Calculated properties

alpha-Al$_2$O$_3$ (R$\bar{3}$c), C interstitial (C$_{\mathrm{i}}$), charge -2, no free-carrier scattering, 1e20 defects/cm³; PBEsol (partly with r²SCAN force constants) + T-matrix and Boltzmann transport (remark: the same calculation in r2SCAN missed its lab check on dopants that give free carriers; the defect's scattering is probably a little low); phonon thermal conductivity normal to the c-axis at 300 K: 25.5 W m⁻¹ K⁻¹; κ$_L$ ∥ c at 300 K: 25.8 W m⁻¹ K⁻¹
COOH* on hfac-precovered Rh(211) (1.7 hfac/nm²), 1.78 nm² cell, hfac: hexafluoroacetylacetonate; RPBE//rev-vdW-DF2 (remark: the same calculation in rev-vdW-DF2 missed its lab check on clean surfaces; the layer has a lower arrangement that the search missed; the search may have missed a lower arrangement of the layer; the clean surface's cell may differ in width); ΔΔE_ads vs. clean surface (positive = weaker binding): -0.08 eV
4H-SiC (P63mc), P on C's site next to Sc on Si's site, 4H polytype, charge +1, spin 1/2, on the quasi-cubic site of C and the quasi-cubic site of Si, about Cs symmetry, nucleus: C with 3 Si at 1.83 to 1.85 Å and 1 Sc at 2.07 Å, 3.68 Å from the atom with the most spin, mean of 2 alike; DD-PBE0 on HSE06 geometries (remark: rough, as it's sensitive to the k-mesh); ¹³C Fermi contact term a: 1.75 MHz; ¹³C anisotropic hyperfine parameter b (A∥ = a + 2b): 2.63 MHz
a-InGaZnO$_4$ model prepared by cooling at 270 K/ps, In atom (with a share of the trapped electrons; neighbours O at 2.10, 2.13, 2.26 and 2.47 Å; nearest metal In at 2.75 Å; 2.95 Å from the defect) at interstitial H (charge -1; as a hydroxyl; nearest metals Zn at 2.3 Å, Zn at 2.4 Å, In at 3.0 Å, Ga at 3.0 Å and In at 3.0 Å); LAK ΔSCF on r²SCAN geometries (remark: not checked against measurements; a learned potential made the glass; metals trap two of the electrons, and in HSE06 such forms are almost never as stable as charge +1; without the cell's charged background, about 0.2 eV higher per unit of positive charge); In 3d core-level binding energy shift relative to the In average in the defect-free film: -0.41 eV
aqueous cleavage of the Si-H bond of SiH-H on an edge of a ten-atom cage cut from silicon and capped with H, as on a (100) face (a cluster model of silicon) by OH⁻ with N(CH3)4⁺, 3 further explicit waters, etchant at 1 mol/L, its parts already together, associative path; ωB97M-V/C-PCM//B3LYP-D4 (remark: this method missed its lab check; in ωB97M-V/SMD it lies below a neighboring minimum, so is no barrier from that side); free energy of the third activated complex (H transfer) relative to the sum of the individual reactant free energies at 25 °C: 37.8 kJ/mol
Si, S-Au pair (S$_{\mathrm{Si}}$–Au$_{\mathrm{Si}}$), charge 0, spin 1/2, about Cs symmetry, nucleus: Si with 3 Si at 2.32 to 2.36 Å and 1 Au at 2.38 Å, 2.38 Å from the atom with the most spin, mean of 2 alike; PBEsol on HSE06 geometries; atomic spin population (Voronoi partitioning): 0.140 electrons
InGaZnO4 (R3m) with Ti on 25% of the Zn sites (3.1×10²¹ cm⁻³), crystal with Ga and Zn in separate layers, periodic array of neutral dopants, at the undoped r2SCAN lattice, site symmetry m, no spin-orbit coupling; r2SCAN meta-GGA (remark: not checked against measurements; another form is close in energy, and other methods may prefer it; the valence band edge is ill-defined); shift on doping of the fourth-lowest level into which the valence band edge splits (majority spin): -0.442 eV; spectral weight of the fourth-lowest level into which the valence band edge splits (majority spin): 35 %; shift on doping of the fifth-lowest level into which the valence band edge splits (majority spin): 5.085 eV; spectral weight of the fifth-lowest level into which the valence band edge splits (majority spin): 18 %
outward N diffusion at stepped Mo(321), the most weakly bound atom of an adsorbed layer of 5.4 N atoms/nm² (3 per cell), with the others left on the surface, from its most stable site up to 2.15 Å deep to that on the surface; RPBE on rescaled rev-vdW-DF2 geometries (remark: not checked against measurements; a whole plane shifted sideways, so it may depend on the slab's size; the highest saddle may be that of a move along the surface; the saddle leads to a state with another adatom moved; not the effective barrier, as the route passes a lower minimum that would trap the atom); saddle-point energy relative to the initial site, ZPE not included: 0.51 eV
amorphous-phase La$_2$O$_3$, reaction La-O + H2O → La-OH + H-O of one molecule with one La-O bond, at one 2.34 Å bond picked as typical, with the attacked La bonded to 7 O, and the leaving O to 4 La at angles of 96°, 102° and 102° to the bond; PBE0-D3(BJ) on r²SCAN+rVV10 geometries (remark: a learned potential made the glass; the attacked bond doesn't fully break); calculated HOMO–LUMO gap of the transition-state cell at Γ: 5.69 eV
heavily bromine-doped ZnSe (F-43m, 1.4×10²¹ dopant atoms/cm³ on 6.25% of the selenium sites), periodic array of neutral dopants, at the undoped r2SCAN lattice, no spin-orbit coupling; HSE06 on r²SCAN geometries (remark: this method missed its lab check; the sampled k-points may miss some valleys); Fermi energy measured from the top of the valence band: 3.750 eV; increase in the optical gap ΔE$_g$,opt: 1.522 eV; optical m* for n-type carriers: 0.396 m_0; bare free-carrier plasmon energy: 2.19 eV
fcc Ir Σ9 (114)[1$\bar{1}$0] symmetrical tilt grain boundary with Ti impurity, one solute atom per 1.25 nm²; r2SCAN meta-GGA (remark: this method missed its lab check); energy change on moving the solute from a substitutional site in bulk Ir to the most stable segregation site: -0.41 eV
Sc_Ni defect 3.3 Å beneath the Ni/Si-terminated (010) surface of NiSi, axes b < a < c; RPBE on rescaled rev-vdW-DF2 geometries (remark: the same calculation in rev-vdW-DF2 missed its lab check on pure metals; metastable, as a structure with a displaced host atom lies over 1 eV lower); formation energy of substitutional Sc on the Ni site, referenced to solid Sc and ferromagnetic solid Ni: 1.73 eV; segregation energy relative to the equivalent site 5.0 Å below the surface (negative if this site is favored): -0.20 eV